Simulation summary

Task: estimate the LDA result for wurtzite aluminum nitride [P6₃mc] (at 3 GPa).
Answer: mean electron effective mass 0.31 m_e

Q: What does PBE give for tetragonal ordered Sc₀.₆In₀.₄N [I4/mmm]?
A: The mean electron effective mass is 0.32 m_e.

Q: What does PBE give for orthorhombic KBiHf₂O₆ [Pmm2] (+1.5% uniaxial strain along [100])?
A: The mean electron effective mass is 1.38 m_e.

Q: What does r2SCAN give for rhombohedral MgGeN₂ (magnesium germanium nitride) [R3m]?
A: The mean electron effective mass is 0.15 m_e.